{"compound": "PdNi3Sn4", "space_group": "Pm", "system": "+3% biaxial strain in the (100) plane", "method": "PBEsol+SOC", "density of states within about 0.2 eV of the Fermi level [states/eV per atom]": 0.366}
{"compound": "PbGaCo3Mn3", "space_group": "P4mm, tetragonal", "system": "on the lattice of Mn3Co3GaGe", "method": "optB86b-vdW", "density of states within about 0.2 eV of the Fermi level [states/eV per atom]": 1.078, "spin polarisation near the Fermi level [%]": -7.62, "largest spin moment on one atom [μB]": 2.385}
{"compound": "InGaAs2", "space_group": "R-3m", "system": "+1.6% biaxial strain in the (0001) plane", "method": "PBE+D4", "density of states within about 0.2 eV of the Fermi level [states/eV per atom]": 0.528, "mean Fermi velocity [10⁵ m/s]": 7.942, "energy relative to the unstrained cell [meV/atom]": 2.273, "mean in-plane stress, positive in tension [GPa]": 1.260}
{"compound": "SnTe", "space_group": "Fm-3m, cubic", "system": "on the lattice of GeTe", "method": "r2SCAN meta-GGA", "remark": "doubtful", "density of states within about 0.2 eV of the Fermi level [states/eV per atom]": 0.077}
{"compound": "SnNbBa2O6", "space_group": "P4/mmm, tetragonal", "system": "on the lattice of Pb2NbSnO6", "method": "BLYP", "density of states within about 0.2 eV of the Fermi level [states/eV per atom]": 0.116}
{"compound": "CaCu5-type Ni5La", "system": "+1% biaxial strain in the (0001) plane, other dimensions held", "method": "r2SCAN meta-GGA", "density of states within about 0.2 eV of the Fermi level [states/eV per atom]": 0.703, "spin polarisation near the Fermi level [%]": -56.14, "largest spin moment on one atom [μB]": 0.435}
{"compound": "BiGa", "space_group": "F-43m, cubic", "system": "on the lattice of GaSb", "method": "DFT (PBEsol)", "remark": "doubtful", "density of states within about 0.2 eV of the Fermi level [states/eV per atom]": 0.068}
{"compound": "Fe2Th", "space_group": "Fd-3m, cubic", "system": "spins ferromagnetic", "method": "DFT (PBEsol)", "density of states within about 0.2 eV of the Fermi level [states/eV per atom]": 1.352, "spin polarisation near the Fermi level [%]": -53.22, "largest spin moment on one atom [μB]": 1.648}
{"compound": "FePSe3", "space_group": "R-3, rhombohedral", "method": "DFT-LDA", "remark": "doubtful", "density of states within about 0.2 eV of the Fermi level [states/eV per atom]": 0.582}
{"compound": "Pd2NiSi6", "space_group": "Immm", "method": "optB88-vdW", "density of states within about 0.2 eV of the Fermi level [states/eV per atom]": 0.313}
{"compound": "CoFeNi2", "space_group": "Pmm2, orthorhombic", "method": "LAK", "density of states within about 0.2 eV of the Fermi level [states/eV per atom]": 0.603, "mean Fermi velocity [10⁵ m/s]": 3.702, "spin polarisation near the Fermi level [%]": -61.51, "largest spin moment on one atom [μB]": 3.021}
{"compound": "β-Zr", "space_group": "Im-3m, cubic", "system": "at 1.5 GPa", "method": "r2SCAN meta-GGA", "density of states within about 0.2 eV of the Fermi level [states/eV per atom]": 1.716, "mean Fermi velocity [10⁵ m/s]": 4.179}
{"compound": "Ru3Ge2", "space_group": "P-6m2, hexagonal", "method": "r²SCAN+rVV10", "remark": "doubtful: the average over energy may be far from the value at the Fermi level itself, and can even change the other way", "density of states within about 0.2 eV of the Fermi level [states/eV per atom]": 1.088}
{"compound": "CuSO4", "space_group": "F-43m, cubic", "method": "WC", "density of states within about 0.2 eV of the Fermi level [states/eV per atom]": 0.982, "spin polarisation near the Fermi level [%]": -97.36, "largest spin moment on one atom [μB]": 0.542, "measured": "CuSO4 (Pnma): ordered moment 0.83 μB (for Cu, 4.2 K)"}
{"compound": "Pb2HfNbO6", "space_group": "P4/mmm", "system": "at 5 GPa", "method": "r2SCAN meta-GGA", "density of states within about 0.2 eV of the Fermi level [states/eV per atom]": 0.360}
{"compound": "AlInTi4C2", "space_group": "P-6m2, hexagonal", "system": "-1.5% biaxial strain in the (0001) plane", "method": "DFT (PBEsol)", "density of states within about 0.2 eV of the Fermi level [states/eV per atom]": 0.327, "energy relative to the unstrained cell [meV/atom]": 7.335, "mean in-plane stress, positive in tension [GPa]": -5.577}
{"compound": "Sn2Ga2Ni3", "space_group": "Cm, monoclinic", "system": "+1% uniaxial strain along [100]", "method": "r²SCAN+rVV10", "density of states within about 0.2 eV of the Fermi level [states/eV per atom]": 0.453}
{"compound": "Co3Ge2", "space_group": "P-6m2, hexagonal", "system": "+1.5% uniaxial strain along [0001]", "method": "DFT (PBE)", "density of states within about 0.2 eV of the Fermi level [states/eV per atom]": 0.895, "spin polarisation near the Fermi level [%]": -30.38, "largest spin moment on one atom [μB]": 0.838}
{"compound": "GaInNSb", "space_group": "R3m, rhombohedral", "method": "r2SCAN meta-GGA", "remark": "doubtful", "density of states within about 0.2 eV of the Fermi level [states/eV per atom]": 0.147}
{"compound": "TaMo2", "space_group": "I4/mmm", "method": "r2SCAN meta-GGA", "density of states within about 0.2 eV of the Fermi level [states/eV per atom]": 0.401}
{"compound": "TaTiSiGe", "space_group": "Pmm2, orthorhombic", "system": "-2% uniaxial strain along [010]", "method": "DFT-LDA", "density of states within about 0.2 eV of the Fermi level [states/eV per atom]": 0.512}
{"compound": "Mo2RuN3", "space_group": "P-6m2", "method": "r2SCAN meta-GGA", "density of states within about 0.2 eV of the Fermi level [states/eV per atom]": 0.532}
{"compound": "Co4HfSc", "space_group": "F-43m, cubic", "method": "SCAN", "density of states within about 0.2 eV of the Fermi level [states/eV per atom]": 1.028}
{"compound": "NiPd2PtSi4", "space_group": "Pm, monoclinic", "system": "+1.5% biaxial strain in the (001) plane", "method": "DFT (PBEsol)", "density of states within about 0.2 eV of the Fermi level [states/eV per atom]": 0.255, "energy relative to the unstrained cell [meV/atom]": 5.243, "mean in-plane stress, positive in tension [GPa]": 3.889}
{"compound": "Ga5CoLu", "space_group": "P4/mmm, tetragonal", "system": "-2% uniaxial strain along [001]", "method": "DFT (PBEsol)", "density of states within about 0.2 eV of the Fermi level [states/eV per atom]": 0.304}
{"compound": "ThSbSe", "space_group": "P4/nmm, tetragonal", "method": "PBEsol+SOC", "remark": "doubtful", "density of states within about 0.2 eV of the Fermi level [states/eV per atom]": 0.448}
{"compound": "GaZn2", "space_group": "I4/mmm", "system": "on the lattice of GaAl2", "method": "PBE+D3", "density of states within about 0.2 eV of the Fermi level [states/eV per atom]": 0.316}
{"compound": "Ag3Sb", "space_group": "Pmmn", "method": "SCAN", "density of states within about 0.2 eV of the Fermi level [states/eV per atom]": 0.199}
{"compound": "AgCoW4", "space_group": "R-3m, rhombohedral", "system": "on the lattice of W4CoCu", "method": "DFT (PBEsol)", "density of states within about 0.2 eV of the Fermi level [states/eV per atom]": 1.210, "spin polarisation near the Fermi level [%]": -1.53, "largest spin moment on one atom [μB]": 0.316}
{"compound": "CaF2-type NiSi2", "system": "+3% biaxial strain in the (001) plane", "method": "DFT (PBE)", "density of states within about 0.2 eV of the Fermi level [states/eV per atom]": 0.305, "mean Fermi velocity [10⁵ m/s]": 6.807, "energy relative to the unstrained cell [meV/atom]": 8.402, "mean in-plane stress, positive in tension [GPa]": 3.504}
{"compound": "ordered CdS0.5Se0.5", "space_group": "P4/mmm, tetragonal", "method": "DFT (PBEsol)", "density of states within about 0.2 eV of the Fermi level [states/eV per atom]": 0.124}
{"compound": "β-MgPd3", "space_group": "Pm-3m", "method": "DFT-LDA", "density of states within about 0.2 eV of the Fermi level [states/eV per atom]": 0.910}